{"compound": "Y8FeSb3Te2Se2", "space_group": "C2/m", "method": "r²SCAN", "average distance from Te to its 6 nearest neighbors [Å]": 3.198, "average distance from Se to its 6 nearest neighbors [Å]": 3.000}
{"compound": "(1 0 0) Hf6C3N2O surface", "space_group": "C2/m, No. 12", "system": "film thickness 13.7 Å", "method": "r²SCAN", "theoretical bandgap [eV]": 0.0}
{"compound": "titanium palladium sulfide (Ti4PdS8)", "space_group": "C2/m, No. 12", "method": "GFN1-xTB (tight binding)", "density of states within about 0.4 eV of the Fermi energy [states/eV per atom]": 1.833}
{"compound": "Fe2CoPt3 intermetallic", "space_group": "P4/mmm, No. 123", "system": "nickel on the iron site (site 2 of 2), doped with 25% nickel", "method": "PBEsol+SOC", "density of states within about 0.4 eV of the Fermi energy [states/eV per atom]": 1.128, "net spin magnetisation per cell [Bohr magnetons]": 14.75, "maximum spin magnetic moment on a single atom [Bohr magnetons]": 2.880, "maximum magnitude of the site-projected orbital moment [Bohr magnetons]": 0.094}
{"compound": "lithium calcium germanide (Li2CaGe)", "space_group": "Fm-3m, No. 225", "system": "neutral germanium vacancy, 64-atom simulation cell, with respect to the elemental phases", "method": "vdW-DF-cx", "remark": "doubtful: it includes the strain energy of another functional's geometry", "defect formation energy [eV]": 4.4}
{"compound": "YZnGa2", "space_group": "P4/mmm", "system": "neutral Zn-on-Ga antisite, 32-atom cell", "method": "r²SCAN", "density of states within about 0.4 eV of the Fermi energy [states/eV per atom]": 0.337}
{"compound": "TaW2Mo intermetallic", "space_group": "Immm, No. 71", "system": "(0 1 0) facet, film thickness 4.5 Å", "method": "vdW-DF3-opt1", "density of states within about 0.2 eV of the Fermi energy [states/eV per atom]": 1.299}
{"compound": "gadolinium vanadium oxide (Gd2V2O7)", "space_group": "P-1, No. 2", "method": "r2SCAN0", "remark": "not the ground state", "theoretical E_LUMO − E_HOMO [eV]": 3.585, "maximum spin magnetic moment on a single atom [Bohr magnetons]": 6.945}